DFT results

According to r2SCAN with spin–orbit coupling, AuAsTeO₆ (#163) (remark: The undoped crystal's own electrons and holes change the coefficient by 10 μV/K or more up to 10²¹ per cm³ at 300 K, up to 10²¹ at 600 K and up to 10²¹ at 900 K, and the second set's often at heavier doping and lower temperature too. Those values, of which some even have their sign reversed, hang on the overlap, and on giving electrons and holes the same relaxation time. r2SCAN can close a real gap) has an intrinsic σ/τ along the a axis at 300 K of 26 ×10¹⁸ per Ω m s, an intrinsic σ/τ along the a axis at 600 K of 32 ×10¹⁸ per Ω m s, an intrinsic σ/τ along the a axis at 900 K of 37 ×10¹⁸ per Ω m s, an intrinsic σ/τ along c at 300 K of 25 ×10¹⁸ per Ω m s, an intrinsic σ/τ along c at 600 K of 29 ×10¹⁸ per Ω m s and an intrinsic σ/τ along c at 900 K of 33 ×10¹⁸ per Ω m s.
According to r2SCAN meta-GGA, Mg₃PtO₂(BO₃)₂ (#12) (absolute temperature 300 K) has a v_median of heat carriers along the axis of largest κ of 3.2 km/s and a median lifetime of the phonons responsible for heat conduction along the easiest heat-flow direction of 14 ps.
At the r2SCAN+U and HSE06 level, NiSnO3 (R3c) shows a frequency of the strongest IR mode of 414 cm⁻¹, an intensity of the strongest IR band of 751 km/mol, a total IR intensity of 3132 km/mol and a max. polar LO freq. of 700 cm⁻¹.
According to r2SCAN with spin–orbit coupling, negative charge carriers (e⁻) in WO₂Cl₂ (#26) has a Seebeck coefficient S at T = 900 K and doping concentration 1e+18 cm⁻³ of -637 uV/K, a Seebeck coefficient S at T = 900 K and doping concentration 1e+19 cm⁻³ of -439 uV/K, a Seebeck coefficient S at T = 900 K and doping concentration 1e+20 cm⁻³ of -243 uV/K and a Seebeck coefficient S at T = 900 K and doping concentration 1e+21 cm⁻³ of -90 uV/K.